Simulation summary

At the r²SCAN level, tetragonal SrY4Rh5(110) (P4/mmm) (7.2 Å slab) shows a surface energy per unit area of 1.31 J/m².

According to r²SCAN, rhombohedral Hf2ZrVN4(11-20) (R3m) (7.9 Å slab) has a surface energy per unit area of 2.63 J/m².

At the r²SCAN+SOC level, monoclinic Sr4SbBr5(010) (C2/m) (6.9 Å slab) (remark: doubtful: it includes the strain energy of another functional's geometry) shows a surface energy per unit area of 0.45 J/m².

According to HSE, tetragonal ZrPt5Zn4(110) (P4/mmm) (8.2 Å slab) (remark: doubtful: it includes the strain energy of another functional's geometry) has a surface energy per unit area of 1.60 J/m².

At the HSE level, rhombohedral KRhSe2(11-20) (R-3m) (7.7 Å slab) (remark: doubtful: it includes the strain energy of another functional's geometry) shows a surface energy per unit area of 0.64 J/m².

At the r²SCAN level, tetragonal TiNi2Cu(110) (P4/mmm) (4.3 Å slab) shows a surface energy per unit area of 1.82 J/m².

According to GGA-PBEsol, the (11-20) surface of In3AlAs4 (P3m1) (10.5 Å film) has a surface energy per unit area of 0.50 J/m².

At the PET-OMat-S (machine-learned potential) level, gamma′-TaCo3(311) (4.3 Å slab) shows a surface energy per unit area of 2.71 J/m².

According to r²SCAN, monoclinic Ni7Al3(010) (C2/m) (3.6 Å slab) has a surface energy per unit area of 2.32 J/m².

According to DFT-LDA, monoclinic LiSbS(100) (P21/m) (8.8 Å slab) (remark: doubtful: it includes the strain energy of another functional's geometry) has a surface energy per unit area of 0.37 J/m².

At the MACE-MPA-0 (machine-learned potential) level, the (100) surface of BaCo2Ga5 (Immm) (4.0 Å film) shows a surface energy per unit area of 0.89 J/m².

At the r²SCAN level, the (100) surface of Co2AgCu (I4/mmm) (8.9 Å film) shows a surface energy per unit area of 1.58 J/m².